Computed values

Within PET-OMat-S (machine-learned potential), Zn₆SeS₅ (space group P31m) is found to have an energy of mixing ΔE_mix (reference states: ZnS and ZnSe, both in space group P63mc) of 3.985 meV/atom. Zn₃Se₂S (space group Cmc2₁) was studied in HSE06 (remark: doubtful: it includes the strain energy of another functional's geometry), where its energy of mixing ΔE_mix (reference states: ZnS and ZnSe, both in space group P63mc) equals 4.024 meV/atom.